Calculated properties

Task: estimate the r²SCAN+rVV10 result for PbUTe2O8 (space group P21/c).
Answer: net moment 0.00 μB/atom